First-principles data

Crystal & Case & Method & Remark & Shift of the onset of the O K-edge absorption (relative to the same atom without the defect) [eV] & Shift of the centroid of the O K-edge absorption (relative to the same atom without the defect) [eV] \\
\hline
amorphous phase of InGaZnO$_{4}$ (3 K/ps quench) & O atom (neighbours Ga at 1.84 Å (which has 4 O), Zn at 1.94 Å (4 O), In at 2.14 Å (6 O); 3.08 Å from the defect) at an O vacancy (charge +2; the missing O was bonded to 1 Ga and 2 Zn; nearest metals Ga at 2.0 Å, Zn at 2.1 Å, Zn at 2.7 Å, Ga at 3.1 Å and Ga at 3.1 Å) & LAK with a full core hole on r²SCAN geometries & such values missed their lab check; a learned potential made the glass; the structure isn't a minimum in HSE06; includes a lasting rearrangement of the glass & -0.44 & -0.10 \\